Computed values

Within DFT (r2SCAN), Sc solute at the Σ17(410)[001] STGB in fcc Cu (substitutional at Cu site, 1.26 solute atoms/nm²) is found to have a d_min(Sc-Cu) of 2.71 Å, a Bader-analysis charge state of the scandium solute (negative = electrons gained) of 1.63 e and a dilation normal to the GB plane relative to the clean GB of 0.07 Å.